Calculated properties

## Ni2Al2Ge (space group P-3m1, No. 164)
DFT-HSE06 results
bulk modulus K: 150 GPa

## TiTaCSi (space group Pmm2), on the lattice of TiVCSi
DFT-HSE06 results
calculated Eg: 0.00 eV

## Hf3Ti3Fe4Ni2 (space group I4/mmm, No. 139)
DFT-HSE06 results
volume: 14.3 A^3/atom

## ZrPdAl (space group P63/mmc, No. 194), constrained to the ZrNiAl lattice
DFT-PBEsol results
mean density of states in a window of roughly ±0.2 eV centred on EF: 0.417 states/eV per atom
Drude ħω_p (rms average over x, y and z): 4.690 eV
in-plane Drude plasma frequency: 4.016 eV
Drude plasma energy ħω_p along the c axis: 5.808 eV
mean ρ0 × λ over crystal directions: 13.29 10⁻¹⁶ Ω m²
(ρλ)_ab: 17.30 10⁻¹⁶ Ω m²

## AgCuF6 (space group P312, No. 149), shear strain of +2.4% between the [11-20] and [1-100] directions
DFT-HSE06 results
max. atomic spin moment ms: 1.250 Bohr magnetons
strain energy per atom: 0.673 meV per atom
σ_shear: 0.786 GPa

## Cd4ZnSTe4 (space group R3m, No. 160)
TASK results
average electron effective mass: 0.17 m_e

## epsilon-Bi2O3 (space group Pccn, No. 56), biaxially strained by +3% in the (100) plane
DFT-HSE06 results
calculated Eg: 3.35 eV
lab value: unstrained Bi2O3 (α, monoclinic, P21/c): band gap = 2.8 eV

## GeSe2O8 (space group C2/m, No. 12)
HSE06+D3 results
remark: doubtful: it relaxed to a cell whose proportions differ from the given one's by over 8%
volume: 14.8 A^3/atom

## Ruddlesden-Popper Ba2SnO4 (space group I4/mmm, No. 139), biaxially strained by -1.6% in the (001) plane
PET-OMat-S (machine-learned potential) results
strain energy per atom: 4.980 meV per atom
direction-averaged in-plane stress σip (positive for tension): -2.997 GPa

## rhombohedral double perovskite Ba2BiTaO6, external pressure of 20 GPa
DFT-PBEsol results
volume: 13.8 A^3/atom

## CaPdZnGa2 (space group I-4m2, No. 119)
DFT-PBEsol results
volume: 18.4 A^3/atom

## InGa2Al3As4Bi2 (space group Cm)
DFT-r2SCAN results
formation energy per atom: -0.28 eV/atom

## K2TiRuO6 (space group Amm2, No. 38)
MACE-MPA-0 (machine-learned potential) results
formation energy per atom: -1.93 eV/atom

## TiAgZnCd (space group P4mm, No. 99), constrained to the TiAgZnIn lattice
DFT-r2SCAN results
(ρλ)_ab: 10.05 10⁻¹⁶ Ω m²
out-of-plane (c-axis) ρλ product: 12.77 10⁻¹⁶ Ω m²

## BSiPN4 (space group R3, No. 146), biaxially strained by +1.5% in the (10-10) plane
r²SCAN+D4 results
total (electronic + ionic) dielectric constant: 6.4

## AlVO4 (space group F-43m)
HSE12s results
calculated Eg (direct): 5.530 eV

## Ni3InSnSe2 (space group R-3m, No. 166)
DFT-r2SCAN results
phonon-limited basal-plane resistivity at 300 K: 25.70 μΩ cm
e-ph resistivity at 300 K (I ∥ c): 66.55 μΩ cm
electron-phonon coupling parameter: 0.371
electron mean free path at 300 K: 5.542 nm

## Ca2Sn3Al (space group Cm, No. 8)
MACE-MPA-0 (machine-learned potential) results
remark: without LO-TO splitting
highest-frequency Γ mode without LO–TO splitting: 207 cm⁻¹

## cubic ZrO2 (space group Fm-3m, No. 225)
r²SCAN+D3(BJ)-ATM results
total (electronic + ionic) dielectric constant: 38.4
lab value: static permittivity = 27.2 (cubic)

## ZnHfN2 (space group R-3m, No. 166)
M06 results
calculated Eg: 3.42 eV

## Ge3Sn6C (space group R3m, No. 160)
r²SCAN+SOC results
volume: 27.5 A^3/atom

## Cu2InGaSe4 (space group I-4, No. 82)
DFT-r2SCAN results
calculated Eg (direct): 1.776 eV

## RbNaCdSnS4 (space group I-4)
DFT (LDA) results
average electron effective mass: 0.26 m_e

## Ca2AuO2Br (space group R-3m)
DFT-r2SCAN results
volume: 19.8 A^3/atom